First-principles data

Compound & Case & Functional & Remark & Initial-state O 1s core-level shift (CLS) from the mean O binding energy in the defect-free film [eV] & Initial-state O 1s core-level binding energy shift relative to the same atom in the defect-free structure [eV] \\
\hline
non-crystalline In-Ga oxide of metal composition In:Ga = 2:1 & O atom (bonded to 4 In; 3.80 Å from the defect) at interstitial H (charge -1; as a hydroxyl; nearest metals Ga at 2.3 Å, In at 2.4 Å, In at 2.5 Å, In at 2.7 Å and In at 2.8 Å) & DFT-r2SCAN & not checked against measurements; a learned potential made the glass; it may ionize in a larger cell; metals trap two of the electrons, and in HSE06 such forms are almost never as stable as charge +1; without the cell's charged background, about 0.2 eV higher per unit of positive charge; with the core hole its sign may differ & 0.27 & 0.14 \\
amorphous In-Ga-Zn oxide (In:Ga:Zn = 2:1:1) & O atom (bonded to 3 In and 1 Ga; 2.70 Å from the defect) at an O vacancy (charge +2; the missing O was bonded to 1 In and 2 Ga; nearest metals Ga at 1.7 Å, Ga at 2.2 Å, In at 2.3 Å, Zn at 3.1 Å and In at 3.3 Å) & DFT-r2SCAN & not checked against measurements; a learned potential made the glass; includes a lasting rearrangement of the glass; without the cell's charged background, about 0.2 eV higher per unit of positive charge; with the core hole its sign may differ & 0.01 & 0.20 \\
non-crystalline Ga-Zn oxide of metal composition Ga:Zn = 1:2 & O atom (neighbours Ga at 1.87 Å (which has 4 O), Zn at 1.90 Å (4 O), Zn at 2.03 Å (4 O); 3.64 Å from the defect) at an O vacancy (charge 0; the missing O was bonded to 1 Ga and 2 Zn; nearest metals Zn at 1.3 Å, Ga at 1.6 Å, Zn at 2.2 Å, Zn at 3.4 Å and Ga at 3.4 Å) & DFT-r2SCAN & not checked against measurements; a learned potential made the glass; with the core hole its sign may differ & -0.59 & -0.65 \\
a-InGaZnO (In:Ga:Zn = 2:3:1) & O atom (neighbours In at 2.04 Å (which has 5 O), In at 2.10 Å (6 O), In at 2.34 Å (4 O); 1.99 Å from the defect) at an O vacancy holding one H (charge -1; as H on metal; the missing O was bonded to 3 In and 1 Ga; nearest metals Ga at 2.0 Å, In at 2.3 Å, In at 2.3 Å, In at 2.4 Å and Ga at 2.8 Å) & DFT-r2SCAN & not checked against measurements; a learned potential made the glass; it may ionize in a larger cell; metals trap two of the electrons, and in HSE06 such forms are almost never as stable as charge +1; includes a lasting rearrangement of the glass; without the cell's charged background, about 0.2 eV higher per unit of positive charge; with the core hole its sign may differ & -0.66 & -0.88 \\
amorphous In-Ga oxide (In:Ga = 1:5) & O atom (bonded to 1 In and 2 Ga; 3.75 Å from the defect) at an O vacancy holding one H (charge +1; as H on metal; the missing O was bonded to 1 In and 2 Ga; nearest metals Ga at 1.9 Å, Ga at 2.1 Å, In at 2.2 Å, Ga at 3.6 Å and Ga at 3.6 Å) & DFT-r2SCAN & not checked against measurements; a learned potential made the glass; without the cell's charged background, about 0.2 eV higher per unit of positive charge; with the core hole its sign may differ & -0.16 & 0.11 \\
amorphous In-Ga-Zn oxide (In:Ga:Zn = 2:1:3) & O atom (bonded to 2 In and 2 Zn; 3.36 Å from the defect) at an O vacancy holding one H (charge +1; as H on metal; the missing O was bonded to 1 Ga and 2 Zn; nearest metals Ga at 1.8 Å, Zn at 1.9 Å, Zn at 2.1 Å, Zn at 2.9 Å and Ga at 3.3 Å) & DFT-r2SCAN & not checked against measurements; a learned potential made the glass; without the cell's charged background, about 0.2 eV higher per unit of positive charge; with the core hole its sign may differ & 0.45 & 0.08 \\
non-crystalline In-Zn oxide of metal composition In:Zn = 1:3 & O atom (bonded to 1 In and 3 Zn; 3.51 Å from the defect) at an O vacancy (charge +2; the missing O was bonded to 4 Zn; nearest metals Zn at 1.9 Å, Zn at 2.1 Å, Zn at 2.4 Å, Zn at 2.9 Å and Zn at 2.9 Å) & DFT-r2SCAN & not checked against measurements; a learned potential made the glass; without the cell's charged background, about 0.2 eV higher per unit of positive charge; with the core hole its sign may differ & -0.30 & 0.03 \\
amorphous In-Ga oxide (In:Ga = 3:1) & O atom (bonded to 3 In and 1 Ga; 3.91 Å from the defect) at interstitial H (charge -1; as H on metal; nearest metals In at 1.7 Å, In at 2.0 Å, In at 3.0 Å, In at 3.3 Å and In at 3.4 Å) & DFT-r2SCAN & not checked against measurements; a learned potential made the glass; usually not the lowest form at this charge; without the cell's charged background, about 0.2 eV higher per unit of positive charge; with the core hole its sign may differ & -0.01 & -0.04 \\
a-InGaZnO (In:Ga:Zn = 3:1:2) & O atom (neighbours Ga at 1.83 Å (which has 4 O), Zn at 2.06 Å (4 O), In at 2.07 Å (5 O); 3.84 Å from the defect) at an O vacancy holding one H (charge -1; as H on metal; the missing O was bonded to 3 In; nearest metals In at 1.9 Å, In at 2.2 Å, In at 2.2 Å, Zn at 3.5 Å and Zn at 3.5 Å) & DFT-r2SCAN & not checked against measurements; a learned potential made the glass; it may ionize in a larger cell; metals trap two of the electrons, and in HSE06 such forms are almost never as stable as charge +1; includes a lasting rearrangement of the glass; without the cell's charged background, about 0.2 eV higher per unit of positive charge; with the core hole its sign may differ & -0.04 & -0.24 \\
amorphous In-Zn oxide (In:Zn = 1:2) & O atom (bonded to 1 In and 3 Zn; 3.19 Å from the defect) at an O vacancy holding one H (charge -1; as H on metal; the missing O was bonded to 4 Zn; nearest metals Zn at 1.7 Å, Zn at 1.7 Å, Zn at 1.9 Å, Zn at 2.3 Å and Zn at 3.2 Å) & DFT-r2SCAN & not checked against measurements; a learned potential made the glass; it may ionize in a larger cell; metals trap two of the electrons, and in HSE06 such forms are almost never as stable as charge +1; without the cell's charged background, about 0.2 eV higher per unit of positive charge; with the core hole its sign may differ & -0.47 & -0.10 \\
amorphous Ga2O3 (a-Ga2O3) & O atom (neighbours Ga at 1.91 Å (which has 5 O), Ga at 1.92 Å (4 O), Ga at 1.96 Å (4 O); 2.16 Å from the defect) at an O vacancy (charge +2; the missing O was bonded to 3 Ga; nearest metals Ga at 1.9 Å, Ga at 2.4 Å, Ga at 2.7 Å, Ga at 3.0 Å and Ga at 3.2 Å) & DFT-r2SCAN & not checked against measurements; a learned potential made the glass; without the cell's charged background, about 0.2 eV higher per unit of positive charge; with the core hole its sign may differ & 0.88 & 1.33 \\
non-crystalline Ga-Zn oxide of metal composition Ga:Zn = 1:1 & O atom (bonded to 1 Ga and 2 Zn; 2.98 Å from the defect) at interstitial H (charge -1; as H on metal; nearest metals Zn at 1.7 Å, Zn at 1.7 Å, Zn at 2.8 Å, Zn at 3.1 Å and Ga at 3.2 Å) & DFT-r2SCAN & not checked against measurements; a learned potential made the glass; usually not the lowest form at this charge; without the cell's charged background, about 0.2 eV higher per unit of positive charge; with the core hole its sign may differ & -0.28 & -0.07 \\
a-InGaZnO (In:Ga:Zn = 5:1:3) & O atom (bonded to 1 In, 1 Ga and 2 Zn; 3.17 Å from the defect) at an O vacancy holding one H (charge -1; as H on metal; the missing O was bonded to 2 In and 2 Zn; nearest metals Zn at 1.7 Å, Zn at 2.0 Å, In at 2.3 Å, In at 2.4 Å and Ga at 3.5 Å) & DFT-r2SCAN & not checked against measurements; a learned potential made the glass; it may ionize in a larger cell; metals trap two of the electrons, and in HSE06 such forms are almost never as stable as charge +1; without the cell's charged background, about 0.2 eV higher per unit of positive charge; with the core hole its sign may differ & 0.97 & 0.14 \\
a-InGaZnO (In:Ga:Zn = 3:1:1) & O atom (bonded to 1 In and 2 Ga; 2.83 Å from the defect) at an O vacancy (charge +2; the missing O was bonded to 2 In and 1 Ga; nearest metals Ga at 1.8 Å, In at 2.0 Å, In at 2.5 Å, In at 3.4 Å and Zn at 3.5 Å) & DFT-r2SCAN & not checked against measurements; a learned potential made the glass; includes a lasting rearrangement of the glass; without the cell's charged background, about 0.2 eV higher per unit of positive charge; with the core hole its sign may differ & 0.13 & 0.47 \\
non-crystalline Ga-Zn oxide of metal composition Ga:Zn = 1:5 & O atom (bonded to 1 Ga and 3 Zn; 3.14 Å from the defect) at an O vacancy (charge 0; the missing O was bonded to 1 Ga and 3 Zn; nearest metals Zn at 1.6 Å, Ga at 1.6 Å, Zn at 2.4 Å, Zn at 2.4 Å and Ga at 3.2 Å) & DFT-r2SCAN & not checked against measurements; a learned potential made the glass; with the core hole its sign may differ & 0.15 & -0.16 \\
non-crystalline In-Ga oxide of metal composition In:Ga = 1:2 & O atom (bonded to 1 In and 2 Ga; 2.66 Å from the defect) at an O vacancy holding one H (charge -1; as H on metal; the missing O was bonded to 3 Ga; nearest metals Ga at 1.6 Å, Ga at 2.1 Å, Ga at 2.9 Å, In at 3.1 Å and In at 3.4 Å) & DFT-r2SCAN & not checked against measurements; a learned potential made the glass; metals trap two of the electrons, and in HSE06 such forms are almost never as stable as charge +1; includes a lasting rearrangement of the glass; without the cell's charged background, about 0.2 eV higher per unit of positive charge; with the core hole its sign may differ & 0.01 & 0.00 \\